Task: estimate the r2SCAN ΔSCF on r2SCAN+rVV10 geometries result for a C atom (in a molecule with no bond to the surface; bonded to 2 H, O and C; C-O 1.44 Å, C-C 1.51 Å) of intact adsorbed (3-aminopropyl)triethoxysilane on amorphous SiO$_2$ surface at a coverage of 4.1 OH per nm² (coverage 0.69 per nm²) (remark: its lab check passed, but had no case like this; one small patch, and a learned potential made the glass; the surface is metastable, as it has a lower form).
Answer: C 1s binding energy (referenced to the vacuum level of the adsorbate-free surface, calibrated to one measured line) 291.91 eV